Simulation summary

We ran r2SCAN+U shifted to the HSE06 gap on MnCr2WO8 (Cmmm) and found that its refractive index at 589 nm (along a) is 3.16, its refractive index at 589 nm (along b) is 3.27 and its refractive index at 589 nm (along c) is 3.12.
When monoclinic Gd3Si2S8At (C2/c) is calculated with r2SCAN meta-GGA, the formation energy is -1.59 eV/atom.
We ran r2SCAN shifted to the HSE06 gap on cubic Hg3TeO6 (Ia-3) and found that its refractive index at long wavelengths is 2.06, its electronic permittivity is 4.26, its refractive index at 589 nm is 2.13, its onset of direct absorption at 1 per μm is 3.42 eV, its calculated onset above band gap is 0.87 eV and its onset of direct absorption at 10 per μm is 4.33 eV.
We ran r2SCAN meta-GGA on monoclinic Ti2Pd6Pt (C2/m) and found that its colour CIELAB (L*) is 84, its colour CIELAB (a*) is -2, its colour CIELAB (b*) is -2 and its colour CIELAB (C*) is 3.
When orthorhombic RbLa2CuSe4 (Cmcm) is calculated with r2SCAN+rVV10, the electrons per atom (filled shells, Rb 4p) is 6.0, the band centre from the valence band top (filled shells, Rb 4p) is -10.68 eV, the electrons per atom (filled shells, La 5d) is 1.8, the electrons per atom (filled shells, La 4f) is 0.2, the band centre from the valence band top (filled shells, La 4f) is -1.47 eV and the electrons per atom (filled shells, Cu 3d) is 9.8.
We ran r2SCAN+rVV10 on hexagonal Tl3SeI (P63/mmc) and found that its nearest neighbours (Tl–Se) is 2.97 Å and its nearest neighbours (Tl–I) is 3.72 Å.
When tetragonal HfTiMnRh (P4mm) is calculated with r2SCAN meta-GGA, the nearest neighbours (Ti–Mn) is 2.59 Å, the nearest neighbours (Hf–Mn) is 2.70 Å and the nearest neighbours (Ti–Rh) is 2.71 Å.
We ran r2SCAN+rVV10 on C13H10N4S (C2/c) and found that its electron effective mass is 3.40 m_e.
We ran r2SCAN+rVV10 on triclinic C14H14N2O4S (P-1) and found that its energy above hull is 306 meV/atom, its cohesive energy is 4.86 eV/atom and its density is 1.52 g/cm³.
When rhombohedral Nd2Fe17N3 (R-3m) is calculated with r2SCAN meta-GGA, the volume is 12.8 Å³/atom.
When C7H7AsO4 (P21/c) is calculated with r2SCAN+rVV10, the mean Bader basin volume (C) is 10.5 Å³, the mean Bader basin volume (H) is 4.3 Å³, the mean Bader basin volume (As) is 18.1 Å³ and the mean Bader basin volume (O) is 16.4 Å³.
We ran r2SCAN meta-GGA on YHf2In4 (I4/mmm) and found that its formation energy is -0.38 eV/atom.
When monoclinic Ca3SnSi2O9 (P21/c) is calculated with r2SCAN meta-GGA, the electron density of states mass is 0.54 m_e, the effective density of conduction states at 300 K is 1e+19 per cm³, the distance to the next conduction band is 0.78 eV, the hole mass is 12 m_e, the hole density of states mass is 12 m_e and the effective density of valence states at 300 K is 1e+21 per cm³.
We ran r2SCAN meta-GGA on orthorhombic Pd5Pt2Cu (Immm) and found that its permittivity at 633 nm (ε1) is -19 and its permittivity at 633 nm (ε2) is 18.
We ran r2SCAN+U on triclinic BaCr2PaO8 (P-1) and found that its other spins edge below the valence band top is 2.10 eV and its other spins edge above the conduction band bottom is 0.74 eV.
When orthorhombic BaGdCuSe3 (Cmcm) is calculated with r2SCAN+rVV10, the hole mass (along a) is 0.46 m_e, the hole mass (along c) is 1.3 m_e and the hole mass (along b) is 1.5 m_e.
We ran r2SCAN meta-GGA on TmAu3Al7 (R-3c) and found that its interband ε2 (0.5 eV) is 20, its interband ε2 (0.75 eV) is 20, its interband ε2 (1 eV) is 23, its interband ε2 (1.25 eV) is 30, its interband ε2 (1.5 eV) is 29 and its interband ε2 (2 eV) is 33.
When trigonal NaCuPuCl6 (P-31c) is calculated with r2SCAN+U+rVV10, the electrons per atom (filled shells, Cu 3d) is 9.8, the band centre from the valence band top (filled shells, Cu 3d) is -1.25 eV, the electrons per atom (filled shells, Pu 6d) is 2.2, the electrons per atom (filled shells, Pu 5f) is 4.9, the band centre from the valence band top (filled shells, Pu 5f) is -1.94 eV and the electrons per atom (filled shells, Cl 3p) is 5.4.
We ran r2SCAN meta-GGA on monoclinic Ti4Nb4Mo3 (C2/m) and found that its interband ε2 (3 eV) is 20 and its interband ε2 (5 eV) is 14.
We ran r2SCAN meta-GGA on orthorhombic Zn2PdO4 (Imma) and found that its electron mass (along c) is 0.43 m_e, its electron mass (along a) is 0.46 m_e and its electron mass (along b) is 0.61 m_e.
When orthorhombic In2NpCl3F3 (Amm2) is calculated with r2SCAN shifted to the HSE06 gap, the calculated onset above band gap is 0.08 eV, the onset of direct absorption at 10 per μm is 3.31 eV, the direct absorption at 589 nm is 6.2 per μm and the efficiency of an ideal solar cell 0.5 μm thick by direct absorption is 29.6 %.
We ran HSE06 hybrid DFT on monoclinic Ag4OF3 (C2/m) and found that its calculated band gap is 0.00 eV.
We ran r2SCAN meta-GGA on tetragonal VRh4Zn2Ga (P4/mmm) and found that its colour CIELAB (L*) is 81, its colour CIELAB (a*) is 0.00, its colour CIELAB (b*) is -4 and its colour CIELAB (C*) is 4.
We ran r2SCAN+rVV10 on monoclinic Na3BiPu2Te6 (C2/m) and found that its mean Bader basin volume (Na) is 10.2 Å³, its mean Bader basin volume (Bi) is 26.1 Å³, its mean Bader basin volume (Pu) is 23.4 Å³ and its mean Bader basin volume (Te) is 47.7 Å³.